Simulation summary

compound; space group; system; method; remark; result; expt.
Fe4Pd4Ni5; I4/m; -; DFT (PBEsol); -; "a-axis lattice constant 9.350 Å; unit-cell edge length c 3.612 Å; volumetric mass density 9.912 g/cm3; average distance from each atom to its closest neighbor 2.478 Å; minimum atomic pair distance r_min 2.455 Å"; -
YbPdBi; F-43m, cubic; neutral Yb-on-Bi antisite defect, 24-atom cell; DFT (r2SCAN); doubtful; density of states N(E) averaged over approximately EF ± 0.4 eV 6.095 states/eV per atom; -
WSi(101) surface; P4/nmm, tetragonal; 11.0 Å film; DFT (LDA); -; density of states N(E) averaged over approximately EF ± 0.2 eV 0.366 states/eV per atom; -
Hf2CSn; R3m, rhombohedral; -; DFT (r2SCAN); -; "a-axis lattice constant 3.317 Å; unit-cell edge length c 21.85 Å"; -
vanadium oxydifluoride; Cc, monoclinic; -; PBEsol+DMFT; -; "largest long-lived d-shell local moment in the paramagnetic state 1.049 Bohr magnetons; largest instantaneous d-shell magnetic moment 1.553 Bohr magnetons"; -
ordered SrMg0.5Zn0.5; Fm-3m, cubic; -; DFT (PBEsol); -; E_f -0.06 eV per atom; -
ordered Ga0.25Al0.75As; I-42m, tetragonal; Cd-for-Al substitution (site 1 of 2), 1 in 12; hybrid DFT (HSE06); -; "theoretical widest DOS gap near the Fermi level EF 1.602 eV; theoretical E_gap (HOMO-LUMO) 0.000 eV; cell spin magnetic moment 1 Bohr magnetons; maximum site-projected spin moment 0.106 Bohr magnetons"; undoped Ga0.25Al0.75As (alloy, F-43m): band gap = 2.0 eV (300 K, indirect, Schottky barrier photoresponse)
Ir2Si; Fm-3m; -; PET-OMAD-S (machine-learned potential); without LO-TO splitting; maximum zone-center phonon frequency (no LO-TO splitting) 383 cm^-1; -
Pt2In3; P-3m1, trigonal; Ga-for-Pt substitution, 1 in 12; rMS-RPBEl; -; density of states N(E) averaged over approximately EF ± 0.4 eV 0.247 states/eV per atom; -
TaRh2Al; -; (110)-oriented film, about 10 Å thick, with In for the outermost Al; DFT (PBEsol); -; "average distance from each atom to its closest neighbor 2.613 Å; height difference Δz between the highest and lowest atoms 9.210 Å; distance from a substituted site to the nearest host atom in the film 2.754 Å"; -
La2Pd4AuSb3; C222, orthorhombic; Bi-for-Sb substitution (4-fold site), 1 in 9; DFT (r2SCAN); -; substitutional energy 0.59 eV; -
Al2Ge2O7; P21/c, monoclinic; -; HSEsol; -; theoretical electronic band gap 5.31 eV; -
CuSnBiSe3; P21/m, monoclinic; neutral Bi vacancy, 24-atom cell, from the pure elements; PET-OMat-S (machine-learned potential); -; energy of formation 1.14 eV; -
MgTi5Ni6; C2/m, monoclinic; Sc-for-Ti substitution (site 2 of 3), 1 in 10; BEEF-vdW; doubtful: it includes the strain energy of another functional's geometry; substitutional energy -0.19 eV; -
PtVMoSe6; Cm, monoclinic; 2D sheet, 2 layers; rMS-RPBEl; -; workfunction 5.32 eV; -
CaMo2O4; Imma, orthorhombic; vanadium-for-Mo substitution, 1 in 8; GAM; -; "cell spin magnetic moment 0.925 Bohr magnetons; maximum site-projected spin moment 2.179 Bohr magnetons"; -
Na2ScAgF6; R3, rhombohedral; O-for-F substitution (4-fold site), 1 in 24; hybrid DFT (HSE06); -; substitutional energy 3.81 eV; -
Cs2Zn2STe2(110) surface; C2/m, monoclinic; 8.2 Å film; DFT (PBEsol); -; ionisation energy 3.93 eV; -
ordered In0.875Ga0.125P; Fmm2, orthorhombic; neutral P-on-In antisite defect (site 1 of 3), 32-atom cell; DFT (r2SCAN); -; "cell spin magnetic moment 0.000 Bohr magnetons; maximum site-projected spin moment 0.000 Bohr magnetons"; -
H6AlO4I; C2/c; -; DD-r2SCANH; -; "theoretical widest DOS gap near the Fermi level EF 7.294 eV; theoretical E_gap (HOMO-LUMO) 7.294 eV"; -
Fe3Pt2Ni(101) surface; P4/mmm, tetragonal; 10.3 Å film; hybrid DFT (HSE06); -; "density of states N(E) averaged over approximately EF ± 0.2 eV 0.278 states/eV per atom; spin polarization near EF -22.87 %; maximum site-projected spin moment 3.525 Bohr magnetons"; -
bismuth orthosilicate; I-43d, cubic; vanadium-for-Si substitution, 1 in 6; r2SCAN+D3(BJ)-ATM; -; "cell spin magnetic moment 1 Bohr magnetons; maximum site-projected spin moment 0.751 Bohr magnetons"; -
Ca2TiPd3Sb4; P-4m2, tetragonal; neutral Sb-on-Pd antisite defect (4-fold site), 30-atom cell; DFT (r2SCAN); -; "density of states N(E) averaged over approximately EF ± 0.4 eV 0.421 states/eV per atom; spin polarization near EF 6.16 %; cell spin magnetic moment 0.319 Bohr magnetons; maximum site-projected spin moment 0.211 Bohr magnetons"; -
Sn4PtS8Se2; Cm, monoclinic; 2D sheet, 2 layers; r2SCAN+D3(BJ); doubtful: the reference from which the result counts may be unsound; electron affinity χ 4.92 eV; -